First-principles data

Task: estimate the GGA-PBEsol result for PuGe (Pnma) (+1.5% biaxial strain in the (100) plane, other dimensions held) (remark: doubtful).
Answer: elastic strain energy 4.894 meV atom⁻¹

Task: estimate the EAM (force field) result for sigma-phase AlTa2 (+2.4% biaxial strain in the (001) plane).
Answer: elastic strain energy 16.99 meV atom⁻¹ and average in-plane stress (σ_xx + σ_yy)/2 (tensile > 0) 6.088 GPa

Task: estimate the r²SCAN result for Ti5Te4 (I4/m) (-1% uniaxial strain along [110]).
Answer: elastic strain energy 0.702 meV atom⁻¹ and stress along the uniaxial loading direction (positive for tension) -1.031 GPa

Q: What does EAM (force field) give for D019 Co3W (P63/mmc) (+2.4% biaxial strain in the (0001) plane)?
A: The elastic strain energy is 15.78 meV atom⁻¹ and the average in-plane stress (σ_xx + σ_yy)/2 (tensile > 0) is 8.155 GPa.

Task: estimate the PET-OMAD-S (machine-learned potential) result for SnGeSi4C4 (Cm) (-3.6% biaxial strain in the (010) plane, other dimensions held).
Answer: elastic strain energy 46.90 meV atom⁻¹ and average in-plane stress (σ_xx + σ_yy)/2 (tensile > 0) -17.24 GPa

Task: estimate the SevenNet-l3i5+D3(BJ) (machine-learned potential) result for beta-indium(II) selenide (-1% biaxial strain in the (0001) plane).
Answer: elastic strain energy 1.556 meV atom⁻¹ and average in-plane stress (σ_xx + σ_yy)/2 (tensile > 0) -0.854 GPa

Q: What does PET-OMat-S (machine-learned potential) give for Ir3Sc4 (R-3m) (+1% uniaxial strain along [11-20], other dimensions held)?
A: The elastic strain energy is 1.100 meV atom⁻¹ and the stress along the uniaxial loading direction (positive for tension) is 1.847 GPa.

Q: What does PET-OMAD-S+D3(BJ) (machine-learned potential) give for 8H-carborundum (P63mc) (+5.4% shear strain between [11-20] and [1-100])?
A: The elastic strain energy is 16.41 meV atom⁻¹ and the shear stress is 9.627 GPa.

Task: estimate the CHGNet 0.3.0 (machine-learned potential) result for Fe5VS8 (Pm) (-1.6% biaxial strain in the (001) plane).
Answer: elastic strain energy 1.901 meV atom⁻¹ and average in-plane stress (σ_xx + σ_yy)/2 (tensile > 0) -1.197 GPa

Q: What does GGA-PBEsol give for Pb4Sn3S7 (Imm2) (-1.5% uniaxial strain along [100])?
A: The elastic strain energy is 1.112 meV atom⁻¹ and the stress along the uniaxial loading direction (positive for tension) is -0.951 GPa.

Task: estimate the BEEF-vdW result for CdUO4 (Cmmm) (+2.4% uniaxial strain along [001]).
Answer: elastic strain energy 5.631 meV atom⁻¹ and stress along the uniaxial loading direction (positive for tension) 4.978 GPa

Q: What does PET-OMat-S (machine-learned potential) give for CaNi3Si2 (P6/mmm) (+2% biaxial strain in the (10-10) plane, other dimensions held)?
A: The elastic strain energy is 10.49 meV atom⁻¹ and the average in-plane stress (σ_xx + σ_yy)/2 (tensile > 0) is 5.715 GPa.